r2SCAN+rVV10 gives the reaction Al(SCH3)3* → Al vacancy + Al(SCH3)3(g) at a top Al atom (originally bonded to 3 F and 3 O) on fluorinated α-Al2O3(0001) with 10.2×10¹⁴ F/cm² (in a rebuilt form of the surface, 1.37 nm² cell) (remark: not checked against measurements; a state may be metastable; the surface has many rebuilt forms, and lower ones may exist) an etch product desorption energy of 5.78 eV.
r2SCAN+rVV10 predicts that the reaction Al(THF)2* + 3 F* → AlF3(THF)2(g) at the added Al atom (originally bonded to 5 F) on α-AlF3(01-12) with one extra AlF3 formula unit (1.92 nm² cell) (remark: not checked against measurements; a state may be metastable) has an etch product desorption energy of 3.67 eV.
ωB97M-V//r2SCAN+rVV10 predicts that the reaction Zr(NH2)3* + F* → Zr vacancy + ZrF(NH2)3(g) at a top Zr atom (originally bonded to 6 F; already out on the surface, 6.4 Å from its lattice site) on fluorinated (-111) surface of monoclinic ZrO2 with 18.0 F atoms per nm² (in a rebuilt form of the surface, 1.33 nm² cell) (remark: not checked against measurements; includes a rearrangement of the surface; the surface has many rebuilt forms, and lower ones may exist; the surface is metastable, as it has a lower form) has an etch product desorption energy of 4.36 eV.